DFT results

HSE06 gives N on Si's site near the interface of pseudomorphic Si0.75Ge0.25 on Si(001) (3.1-Å depth into Si0.75Ge0.25 relative to interface 1, bonded to 4 Si atoms) (remark: one site in one model; this method missed its lab check) a 29Si isotropic hyperfine interaction at the main spin-bearing atom, charge state 0 of -249.0 MHz.

HSE06 predicts that a regular Si–Si bond with a single additional F atom, near the SiO2/unstrained Si0.25Ge0.75(001) interface (0.7 Å deep in Si0.25Ge0.75, measured from interface 2) (remark: one site in one model; this method missed its lab check) has a 29Si isotropic hyperfine interaction at the main spin-bearing atom, charge state 0 of -452.1 MHz.